Calculated properties

Q: What does PET-MAD-S 1.6 (machine-learned potential) give for the neutral point defect B_Al (site 2 of 2) in AlB2As2P (P3m1, #156) (48-atom cell, from the pure elements)?
A: The formation energy is 0.62 eV.

Q: What does revPBE give for Ta2HfC3 (P-3m1, #164) (remark: doubtful: it includes the strain energy of another functional's geometry)?
A: The formation energy is -0.81 eV per atom.